Calculated properties

SiOC(CH3)(CHC(CH3)(O))* → acac* + Si* on the Ru(0001) surface, acac: acetylacetonate / harmonic transition-state theory on r2SCAN+rVV10//rev-vdW-DF2 (remark: the same calculation in rev-vdW-DF2 missed its lab check on barriers) / log10(kf/s⁻¹) at 200 °C: 7.1 / log10(kf/s⁻¹) at 300 °C: 8.2 / log10(kf/s⁻¹) at 400 °C: 8.9 / common logarithm of the rate constant of the back reaction in s⁻¹ per site, at 300 °C and unit coverages: 7.1